tin zinc oxide (Sn3ZnO4) (P4mm, #99); PBE+D3(BJ); mean atomic volume: 17.2 Å³/atom
Pt2SeTe3 (C2/m, #12); WC; density of states within about 0.4 eV of the Fermi energy: 0.344 states/eV per atom
zirconium indium sulfide (Zr2InS3) (P-3m1, #164), +1.6% biaxial strain parallel to (10-10), zero out-of-plane strain; GGA-PBE; average nearest-neighbor distance ⟨d_NN⟩: 2.741 Å; smallest first-neighbour distance of indium: 3.501 Å; longest In–X distance (X = first-shell neighbor): 3.732 Å
cobalt tungsten phosphide (CoWP) (Pnma, #62), +5.4% shear, axes [001] and [100]; GGA-PBEsol; strain-induced change in total energy: 15.31 meV per atom; tangential stress: 7.623 GPa